DFT results

crystal, space group, theory, energy of formation [eV per atom]
MgWRh2, P4/mmm, DFT (r2SCAN), -0.33